Calculated properties

Crystal  Symmetry  Case  Functional  Remark  Result
Ni10CuPd  P-6m2  -  PBEsol  -  computed energy band gap 0.0 eV
TiCoCu  P4/nmm  -  mBEEF  -  computed energy band gap 0.0 eV
TaW2Ag  Fm-3m  -  RPA@r2SCAN  -  formation enthalpy 0.7 eV/atom
KBe4As3  P4/mmm  -  PBEsol  -  Θ_D (elastic) 369.5 K
Rh2CoBi  I4/mmm  spins 120° spiral  r2SCAN  -  magnetic moment 0.0 μB/atom
C4H10  P21/c  -1.2% biaxial strain in the (001) plane  r2SCAN+D3(BJ)  doubtful: two programs disagree under rVV10  average electron effective mass 2.16 m_e
CdHg3Te4  Pmn21  -0.75% biaxial strain in the (001) plane  GAM  -  cell volume per atom 39 Å³/atom
BaGa2Se4  Cccm  +2.25% biaxial strain in the (010) plane, other dimensions held  vdW-DF2  -  m_h* (harmonic average over directions) 0.619 m_e; E(ε) − E(0) 6.252 meV atom⁻¹; avg. in-plane stress (+ = tension) 1.349 GPa